Computed values

Within HSE06, Pb2ZnSnTe4 (R3m) is found to have a DOS within ~0.2 eV of EF of 0.053 states/eV per atom.

Within LDA, hexagonal Sc3ZnAl3Ge2 (P-62m) is found to have a DOS within ~0.2 eV of EF of 0.488 states/eV per atom.

Within rev-vdW-DF2, trigonal Hf2Ru (P-3m1) is found to have a DOS within ~0.2 eV of EF of 1.214 states/eV per atom.

Within N12, MgInP (P3m1) is found to have a DOS within ~0.2 eV of EF of 0.160 states/eV per atom and an avg. Fermi velocity vF of 7.196 10⁵ m/s.